compound, space group, case, theory, result
GaZnMg, #194, -, GGA-PBEsol, lowest zone-centre optic mode frequency (negative when imaginary) -26.44 cm⁻¹
chalcopyrite AgInS2, I-42d, +1% uniaxial strain along [100], SevenNet-0 (machine-learned potential), lowest zone-centre optic mode frequency (negative when imaginary) 32.77 cm⁻¹
ZrCaF₆, #148, at the lattice parameters of CaTiF₆, GGA-PBEsol, "lowest zone-centre optic mode frequency (negative when imaginary) 61.02 cm⁻¹; relative permittivity ε_r (electronic contribution, averaged over directions) 2.087; long-wavelength refractive index n_∞ averaged over polarisation directions 1.444; refractive index difference n_e − n_o -0.004"
Sn₃GeSi, #160, applied [1-100]–[0001] shear of +3.6%, GFN1-xTB (tight binding), lowest zone-centre optic mode frequency (negative when imaginary) 20.11 cm⁻¹
rock-salt InSe, Fm-3m, +2% uniaxial strain along [001], LDA, lowest zone-centre optic mode frequency (negative when imaginary) 75.40 cm⁻¹
SeICl, #1, -, PBEsol+D3, lowest zone-centre optic mode frequency (negative when imaginary) 47.67 cm⁻¹
AuLa₃S₆, #2, (001)-plane biaxial strain: -2.4%, HSE, lowest zone-centre optic mode frequency (negative when imaginary) 42.71 cm⁻¹
NbZrCSi, #164, -, GGA-PBEsol, lowest zone-centre optic mode frequency (negative when imaginary) 96.00 cm⁻¹; phonon-limited basal-plane resistivity at room temperature 21.78 uOhm cm; phonon-limited electrical resistivity ρ_c at room temperature 31.54 uOhm cm; electron-phonon coupling parameter 0.399; electronic mean free path ℓ at room temperature 7.050 nm
zinc-blende InSb, -, under uniaxial strain of +3.6% in the [110] direction, GGA-PBEsol, lowest zone-centre optic mode frequency (negative when imaginary) 168.3 cm⁻¹
fluorite-type FeSi₂, -, "+1% (111) biaxial strain, out-of-plane dimension fixed", HSEsol, lowest zone-centre optic mode frequency (negative when imaginary) 269.7 cm⁻¹
Al₂RbKSe₄, #6, -, GGA-PBEsol, "lowest zone-centre optic mode frequency (negative when imaginary) 22.19 cm⁻¹; relative permittivity ε_r (electronic contribution, averaged over directions) 3.744; long-wavelength refractive index n_∞ averaged over polarisation directions 1.935"
Zr₅C, #166, -, GGA-PBEsol, lowest zone-centre optic mode frequency (negative when imaginary) 38.37 cm⁻¹